PBE0-D3(BJ)//ωB97X-D3(BJ) predicts that the gas-phase dissociative electron attachment e⁻ + SnS2 → SnS + S⁻ (remark: not checked against measurements) has a thermochemical threshold E_th(0 K) of 0.38 eV. B2GP-PLYP-D3(BJ)//ωB97X-D3(BJ) gives the gas-phase dissociative ionization e⁻ + MoCl(CO)3 → Mo(CO)3 + Cl⁺ + 2 e⁻ (remark: not checked against measurements) a thermochemical threshold E_th(0 K) of 16.40 eV.